According to r²SCAN, BAl2P2As (P3m1, no. 156) has a second-order elastic constant C13 of 44.07 GPa, a second-order elastic constant C33 of 245.6 GPa, a second-order elastic constant C44 of 48.19 GPa, a ν_VRH of 0.242, a Vickers hardness (empirical model) of 9.148 GPa and a longitudinal sound velocity vl (polycrystalline) of 7.643 km s⁻¹. According to r²SCAN, GaAu2PtSc4 (R-3m, no. 166) (on the lattice of Sc4PtCu2Ga) has an average nearest-neighbour interatomic distance of 2.783 Å and a mean bond length between the Au site and its 14 nearest neighbours of 3.031 Å.